Calculated properties

We ran PBE0-D3(BJ) on the gas-phase reaction WO2Cl → WOCl + O (remark: not checked against measurements) and found that its reaction enthalpy Δ_rH at T = 298 K is 663.0 kJ mol⁻¹ and its ΔS_rxn (298 K, 1 bar) is 142 J/(mol K).
When the gas-phase reaction SiI3CH2CHCH2 → SiI2CH2CHCH2 + I is calculated with ωB97M-V//PBE0-D3(BJ) (remark: not checked against measurements), the reaction enthalpy Δ_rH at T = 298 K is 288.1 kJ mol⁻¹.
We ran PBE0-D3(BJ) on the gas-phase reaction Hf(NEtMe)4 + H2O → Hf(NEtMe)3(OH) + HNEtMe (remark: not checked against measurements) and found that its reaction enthalpy ΔH_r at T = 298 K is -61.1 kJ mol⁻¹ and its ΔS_rxn at 298 K and 1 bar is 40 J/(mol K).
We ran PW6B95-D3(BJ)//ωB97X-D3(BJ) on the gas-phase reaction WCl5 + C6H5OH → W(OC6H5)Cl4 + HCl (second reactant: a molecular model of a phenolic hydroxyl; surface modeled: an oxidised carbon mask, or a resist) (remark: not checked against measurements; strong spin-orbit coupling is left out) and found that its enthalpy change of the reaction at 298 K is -26.0 kJ mol⁻¹.
When the gas-phase reaction Sc(NMe2)3 + H2O → Sc(NMe2)2(OH) + HNMe2 is calculated with ωB97M(2)//PBE0-D3(BJ) (remark: not checked against measurements; a structure keeps a stray imaginary mode), the reaction enthalpy ΔH_r at T = 298 K is -75.0 kJ mol⁻¹.
We ran rev-vdW-DF2//PBE0-D3(BJ) on the gas-phase reaction Al(CH3CH(CH2)CH3)2Cl → Al(CH3CH(CH2)CH3)(CH3CHCH2)Cl + CH3 (remark: not checked against measurements) and found that its reaction enthalpy Δ_rH at T = 298 K is 306.5 kJ mol⁻¹.
We ran PBE0-D3(BJ) on the gas-phase reaction TiCl3(NEtMe) → TiHCl3 + MeN=CHMe (remark: not checked against measurements) and found that its reaction enthalpy ΔH_r at T = 298 K is 227.3 kJ mol⁻¹ and its ΔS_rxn at 298 K and 1 bar is 167 J/(mol K).
When the gas-phase reaction SiH3N(C(CH3)(NCH(CH3)2))(CH(CH3)2) → SiH3N(C(CH3)(NCH(CH3)2))(CHCH3) + CH3 is calculated with ωB97M-V//PBE0-D3(BJ) (remark: not checked against measurements), the reaction enthalpy Δ_rH at T = 298 K is 318.1 kJ mol⁻¹.